{"compound": "NbSi₂", "space_group": "P6₂22, no. 180", "system": "Fe-for-Si substitution (Fe_Si)", "method": "r2SCAN", "q_Bader(Fe) [e]": 0.08, "atomic magnetic moment of iron [μB]": 2.87, "relaxation volume [Å3]": 1.9, "minimum Fe-Si distance [Å]": 2.56, "minimum Fe-Nb distance [Å]": 2.65}